We ran ωB97X-D3(BJ) on the gas-phase abstraction Rh(EtCp)(CO)2 + Cl → Rh(cyclo[C(CH2CH2)CHCHCHCH])(CO)2 + HCl and found that its q_Rh (Hirshfeld, product 1) is 0.21 e, its r_Cl–H (new bond in product 2) is 1.28 Å, its Mayer bond index for the Cl-H bond formed in the second product is 0.99 and its Hirshfeld partial charge q(Cl) in the second product is -0.13 e.